| crystal | symmetry | system | theory | remark | result |
|---|---|---|---|---|---|
| WTiO₄(110) | Pmc2₁ | 3.6 Å film | HSE06 | doubtful: this k-mesh is coarse for a metal | ionization potential (IP) 5.5 eV |
| CuI | - | neutral I-on-Cu antisite in a sheet, 36-atom cell | HISS | doubtful: a label or description may not fit the structure that was computed | calculated widest band gap in the vicinity of the Fermi level 2.102 eV; total magnetic moment per cell 2 μB; max. atomic spin moment m_s 0.618 μB |
| ordered Cs₀.₆Rb₀.₄I | - | (100)-oriented film, about 8 Å thick ({211} on the underlying cubic axes), with Tl for the outermost Cs | LDA | - | ionization potential (IP) 5.6 eV |
| MgSnAt₄ | - | V_Sn (q = 0) in a sheet, 36-atom cell, from the pure elements | rMS-RPBEl | doubtful: it includes the strain energy of another functional's geometry | energy of formation 1.7 eV |
| BaTlSb(101̄0) | P6₃mc | 12.6 Å film | PBEsol+D3 | - | EA 2.9 eV |
| ordered InP₀.₄As₀.₆(100) | C2 | 14.2 Å film | r2SCAN+SOC | doubtful: it includes the strain energy of another functional's geometry | surface energy 0.9 J m⁻² |
| Ti₂MoCo₆Ni₃ | R3m | - | HISS | - | DOS within ~0.4 eV of E_F 0.384 states/eV per atom |
| BaLaPd₂P₂ | P3̄m1 | - | r2SCAN+SOC | doubtful: it includes the strain energy of another functional's geometry | formation enthalpy -1.3 eV per atom |
| Lu₂Te₃ | Fddd | V_Lu (q = 0) (site 2 of 2), 40-atom cell | r²SCAN | - | calculated widest band gap in the vicinity of the Fermi level 0.928 eV; calculated occupied-unoccupied gap 0.000 eV |
| Sr₈BiSb₅ | I4̄ | V_Sr (q = 0) (site 2 of 2), 28-atom cell | GGA-PBEsol | - | DOS within ~0.4 eV of E_F 0.782 states/eV per atom |
| ScSb₃Se₃Te₃ | Cm | V_Te (q = 0) (site 1 of 3), 30-atom cell, from the pure elements | PET-OMAD-S+D3(BJ) (machine-learned potential) | - | energy of formation 1.4 eV |
| Ta₃MnRu₂(110) | P4/mmm | 4.3 Å film | r2SCAN+rVV10 | - | surface energy 2.9 J m⁻² |
| YScRhPt(110) | P4mm | 7.0 Å film | HSE06 | doubtful | DOS within ~0.2 eV of E_F 0.542 states/eV per atom |
| ordered Ta₀.₅Nb₀.₅N(101̄0) | P6̄2m | 10.3 Å film | GGA-PBEsol | - | WF 4.3 eV |
| ScVSb | - | (001)-oriented film, about 13 Å thick (on the ordered crystal's own axes), with Zr for the outermost Sc | AM05 | - | DOS within ~0.2 eV of E_F 0.848 states/eV per atom; spin polarization P close to the Fermi level 2.39 %; max. atomic spin moment m_s 0.326 μB |
| ScInZnSe₃(010) | P2₁/m | 5.8 Å film | HSE06 | doubtful: it includes the strain energy of another functional's geometry | surface energy 0.5 J m⁻² |
| HfZrPtSe6 | Cm | - | DD-r2SCANH | - | calculated widest band gap in the vicinity of the Fermi level 1.245 eV; calculated occupied-unoccupied gap 1.245 eV |
| Ta₅Nb₂Co₆(101̄1) | R3̄m | 4.2 Å film | GGA-PBEsol | - | surface energy 3.2 J m⁻² |
| RaCa₂Sb₂(112̄0) | P3̄m1 | 10.3 Å film | HSE06 | - | mean nearest-neighbour (NN) spacing 3.199 Å; extent of the slab's atomic coordinates along the surface normal 7.744 Å; min. internuclear distance 3.086 Å |
| GaAlSe₃ | C2/m | 2D slab, 2 layers | vdW-DF-C09 | - | effective mass of electrons 0.21 mₑ |
| Sr₂NiCuP₂(112̄0) | P6̄m2 | 7.9 Å film | AM05 | - | DOS within ~0.2 eV of E_F 0.621 states/eV per atom |
| VSnO₂(112̄0) | R3̄m | 6.1 Å film | HSE06 | - | DOS within ~0.2 eV of E_F 0.129 states/eV per atom; max. atomic spin moment m_s 2.146 μB |
| AgTlGeF₆ | P312 | - | GGA-PBEsol | - | formation enthalpy -2.0 eV per atom |
| KScIn₂Br₆ | R3 | V_Br (q = 0) (site 1 of 2), 30-atom cell | GGA-PBEsol | doubtful | total magnetic moment per cell 1.001 μB |